1. BaSr2Au3O6 [C2/m]: r2SCAN+D3(BJ)-ATM energy of formation -1.51 eV/atom
2. SrRh2Zn2 [I4/mmm]: HSE06 hybrid DFT (remark: doubtful: it includes the strain energy of another functional's geometry) energy of formation -0.38 eV/atom
3. YNbN2 [Pnma]: vdW-DF3-opt2 (remark: doubtful: it includes the strain energy of another functional's geometry) energy of formation -1.66 eV/atom
4. Pd2Sn4Sb [R-3m]: SevenNet-0 (machine-learned potential) energy of formation -0.33 eV/atom
5. Zr2Nb2Fe4AsP3 [Pm]: r2SCAN meta-GGA energy of formation -0.77 eV/atom
6. Zn7S2Te5 [R3m]: vdW-DF3-opt1 (remark: doubtful: it includes the strain energy of another functional's geometry) energy of formation -0.48 eV/atom
7. Pd3Au2Al [Cmmm]: PET-OMAD-S (machine-learned potential) energy of formation -0.47 eV/atom
8. ZrSSe [Cm]: MACE-MPA-0 (machine-learned potential) (remark: doubtful: it includes the strain energy of another functional's geometry) energy of formation -1.43 eV/atom
9. YScAuAg [P4mm]: r2SCAN-L (remark: doubtful: it includes the strain energy of another functional's geometry) energy of formation -0.52 eV/atom
10. Zr4CoNi3Bi4 [P-43m]: GGA-PBEsol energy of formation -0.41 eV/atom
11. TiSi2O6 [Cc]: r2SCAN meta-GGA (remark: doubtful: it includes the strain energy of another functional's geometry) energy of formation -3.09 eV/atom
12. Mo3Co5 [Cmmm]: RPA@PBEsol (remark: doubtful: it includes the strain energy of another functional's geometry) energy of formation 0.14 eV/atom
13. TiNb2N3 [P-6m2]: DFT-LDA (remark: doubtful: it includes the strain energy of another functional's geometry) energy of formation -1.73 eV/atom
14. ordered Mg0.5Zn0.5Se0.75Te0.25 [Cm]: HSE06 hybrid DFT energy of formation -1.04 eV/atom
15. Cs2Hg3Ge2S8 [P-1]: TM (remark: doubtful: it includes the strain energy of another functional's geometry) energy of formation -0.63 eV/atom
16. Hf3S5Te [P31m]: rVV10 energy of formation -1.53 eV/atom
17. TiTaSn [I4/mmm]: PET-OMAD-S (machine-learned potential) energy of formation -0.26 eV/atom
18. ordered In0.875Ga0.125Se [R3m], nanosheet, thickness 1 layer: rMS-RPBEl (remark: doubtful: it includes the strain energy of another functional's geometry) energy of formation -0.49 eV/atom
19. ordered Pd5SnTe0.5Se1.5 [Amm2]: rev-vdW-DF2 energy of formation -0.40 eV/atom
20. LaRh2P2 [I4/mmm]: r2SCAN meta-GGA energy of formation -1.23 eV/atom
21. BeZn4Se3Te2 [Imm2]: PET-OMAD-S+D3(BJ) (machine-learned potential) energy of formation -0.47 eV/atom
22. SrLaCu2As2 [P-3m1]: SG4 (remark: doubtful: it includes the strain energy of another functional's geometry) energy of formation -0.87 eV/atom
23. SnMoPtSe6 [Cm]: rev-vdW-DF2 energy of formation -0.31 eV/atom
24. Fe2PtPdNi2 [P4/mmm]: PET-OMat-S (machine-learned potential) energy of formation -0.07 eV/atom